Computed values

We ran r2SCAN+rVV10 on the reaction O-H* + Ta(NMe2)5 → O-Ta(NMe2)4* + HNMe2 (Ta(NMe2)5 = pentakis(dimethylamido)tantalum) at a full inhibitor layer of bis(dimethylamino)dimethylsilane (bound by SiMe2(NMe2)2 + H* → SiC4H12N* + C2H7N; 0.7 per nm²) on model SiOCH: methylated a-SiO<sub>2</sub>, 2.8 Si-CH<sub>3</sub> nm⁻², 1.4 OH nm⁻² (1.45 nm² periodic slab model) (remark: not checked against measurements; from a constrained structure, not a true saddle; one patch of a glass that a learned potential made; the slab may have a lower form) and found that its transition-state energy (relative to the separated reactants) is 0.34 eV, its activation barrier (from the adsorbed state) is 1.09 eV and its shift of the transition-state energy by the inhibitor (inhibited less uninhibited surface, each at its best site) is 1.22 eV.

We ran LAK on r2SCAN geometries on a Ga atom (bonded to 5 O; 2.67 Å from the defect) at an O vacancy holding two H (charge 0; as two H on metals; the missing O was bonded to 1 In and 3 Ga; nearest metals Ga at 2.1 Å, Ga at 2.1 Å, In at 2.3 Å, Ga at 2.8 Å and In at 3.5 Å) in amorphous In-Ga mixed oxide with a molar In-to-Ga ratio of 1:5 (remark: such values missed their lab check; a learned potential made the glass) and found that its quadrupole coupling C_Q of ⁷¹Ga is -22.1 MHz.

When the ligand transfer O* + SF4 → O-SF3* + F*, which hands F to a top Ti atom (originally bonded to 5 O) on bare anatase TiO<sub>2</sub>(101) surface (in-plane supercell area: 1.55 nm2) is calculated with ωB97M-V//r2SCAN+rVV10 (remark: not checked against measurements; a ligand has nearly transferred in the adsorbed state), the adsorption energy before reaction (negative if bound) is -1.02 eV.

When Ti-doped wurtzite GaN with Ti on 12.5% of cation sites and charge-compensating vacancies on 4.17% of cation sites (fully relaxed, single Ga<sub>40</sub>Ti<sub>6</sub>N<sub>48</sub> SQS) is calculated with DFT (LDA) (remark: not checked against measurements), the longitudinal sound speed along c at open circuit is 7.53 km/s.

We ran a collision-limit estimate on ωB97M(2)//PBE0-D3(BJ) on the gas-phase reaction Hf(NMe2)3(OH) → Hf(NMe2)2(OH) + NMe2 (remark: not checked against measurements) and found that its log10 of an upper bound on the high-pressure rate constant in s⁻¹ (200 °C) is -24.0, its log10 of an upper bound on the high-pressure rate constant in s⁻¹ (300 °C) is -16.4 and its log10 of an upper bound on the high-pressure rate constant in s⁻¹ (400 °C) is -11.1.

When the removal of one fluorine atom from an isolated CuF(OH) molecule to leave Cu(OH) is calculated with ωB97M-V//ωB97X-D3(BJ) (remark: not checked against measurements; the double hybrid and the other functionals disagree), the bond dissociation energy at 0 K is 3.86 eV.

We ran rev-vdW-DF2 on the transition state for H diffusion into W(110) (θ_H = 1.8 atoms/nm², between the lowest surface minimum and the lowest subsurface minimum at depth ≤ 2.15 Å) and found that its height of H above the clean surface's top atoms is -0.80 Å, its distance from H to the nearest W is 1.78 Å and its Bader charge of H is -0.47 e.

When gaseous HfCl4(OMe2)⁻ (doublet, anion of: tetrachloro(dimethyl ether)hafnium) is calculated with ωB97X-D3(BJ), the Hirshfeld charge on the Hf atom is 0.33 e, the least positive Hirshfeld charge on one Cl atom is -0.35 e, the most positive Hirshfeld charge on one Cl atom is -0.34 e, the Hirshfeld charge on the dimethyl ether ligand is 0.04 e, the Hirshfeld spin population on the Hf atom is 0.78 and the lowest Hirshfeld spin population on one Cl atom is 0.03.

When N on Si's site next to a vacancy of Si in diamond cubic Si (Fd-3m) (in its lowest form at each charge) is calculated with hybrid DFT (HSE06), the transition level above the valence band top at a hydrostatic volume change of -1.5% (+1/0) is 0.145 eV, the transition level above the valence band top at a hydrostatic volume change of +1.5% (+1/0) is 0.246 eV, the transition level above the valence band top at +2% biaxial strain in the (001) plane in the most favourable orientation (+1/0) is 0.044 eV and the transition level above the valence band top at +1% strain under uniaxial stress along [110] in the most favourable orientation (+1/0) is 0.167 eV.

We ran DFT (PBEsol) on N (interstitial) at the CoSi<sub>2</sub>(111)∥Ru(0001) coincidence interface (CoSi<sub>2</sub> termination: Si) (solute coverage 1 atom per 0.86 nm², 7:13 coincidence cell, 5.2° rotation, Ru strained 2% and 2%) (remark: the same calculation in r2SCAN missed its lab check; an idealized interface, with no sites tried inside the Ru; the conductor would break within itself first) and found that its Rice-Wang change in the work of separation per solute atom (negative if embrittling) (solute on the Ru fracture surface) is -2.00 eV.

We ran DFT (r2SCAN) on an O atom (bonded to 1 In, 1 Ga and 1 Zn; 3.86 Å from the defect) at an O vacancy (charge +2; the missing O was bonded to 1 In, 1 Ga and 1 Zn; nearest metals Zn at 2.3 Å, In at 3.3 Å, Ga at 3.3 Å and In at 3.6 Å) in amorphous InGaZnO4 of low density (4.75 g/cm³) (remark: such values missed their lab check; a learned potential made the glass) and found that its quadrupole coupling C_Q of ¹⁷O is -6.21 MHz and its field-gradient asymmetry η is 0.36.

When the aqueous half-reaction [Co(C3H4N2)(H2O)5]³⁺ + e⁻ ⇌ [Co(C3H4N2)(H2O)5]²⁺ (ligand, in any protonation state: imidazole) is calculated with ωB97M-V/C-PCM//B3LYP-D4 with no outer waters and a literature proton hydration energy (remark: the same calculation in ωB97M-V/SMD missed its lab check; a ligand is largely a radical, so the oxidation state is only formal; a species may have a lower form), the standard reduction potential vs SHE is 2.61 V.

When the product complex of the gas-phase ligand exchange TiF4 + Si2H6 → TiHF3 + SiH3SiH2F (singlet) is calculated with ωB97M-V//ωB97X-D3(BJ) (remark: not checked against measurements), the enthalpy at 298 K relative to the separated reactants is 47.9 kJ/mol.

When a Si atom (bonded to 4 F, and to 2 O of the surface) of intact adsorbed SiF4 on hydroxylated monoclinic HfO<sub>2</sub>(-111) surface (2.3 terminal OH/nm², 2.3 bridging OH/nm²) (areal coverage of 0.76 per square nanometer) is calculated with r2SCAN ΔSCF on r2SCAN+rVV10 geometries (remark: not checked against measurements), the core-level Si 2p3/2 binding-energy shift (relative to Si bonded to 4 F in gaseous SiF4) is -3.43 eV, the initial-state part of the Si 2p3/2 shift (relative to Si bonded to 4 F in gaseous SiF4) is -1.16 eV and the final-state (screening) part of the Si 2p3/2 shift (relative to Si bonded to 4 F in gaseous SiF4) is -2.27 eV.

When Lu<sub>2</sub>Ir<sub>3</sub>Si<sub>5</sub> (Ibam) (r2SCAN cell and atomic positions, with b > a > c) is calculated with r2SCAN + Boltzmann transport with a constant mean free path (remark: this method missed its lab check; the bands' parts of the mean Hall coefficient nearly cancel, so unequal scattering could change even its sign), the ordinary weak-field Hall coefficient at 295 K (negative if electron-like) (field along a) is 8.32 ×10⁻¹⁰ m³/C, the ordinary weak-field Hall coefficient at 295 K (negative if electron-like) (field along b) is 0.042 ×10⁻¹⁰ m³/C, the ordinary weak-field Hall coefficient at 295 K (negative if electron-like) (field along c) is 3.72 ×10⁻¹⁰ m³/C and the ordinary weak-field Hall coefficient at 295 K (negative if electron-like) (averaged over directions) is 4.03 ×10⁻¹⁰ m³/C.

We ran r2SCAN on HSE06 geometries on N on the O site (N<sub>O</sub>) in sinoite (Si<sub>2</sub>N<sub>2</sub>O) (charge 0, spin 1/2, about Cs symmetry, nucleus: O with 2 Si at 1.62 Å, 5.19 Å from the atom with the most spin, mean of 2 alike) (remark: in a test radical the isotropic part was over 25% off the all-electron value) and found that its isotropic ¹⁷O hyperfine coupling a is -3.21 MHz and its axial ¹⁷O hyperfine coupling b (A∥ = a + 2b) is -0.55 MHz.